DFT results

LiCoF4 [P21/c, No. 14], 300 K by r2SCAN+U → median mean free path of heat-carrying phonons 7.4 nm, median phonon group velocity (heat-carrying modes) 2.8 km s⁻¹, τ_median of heat-conducting phonons 2.4 ps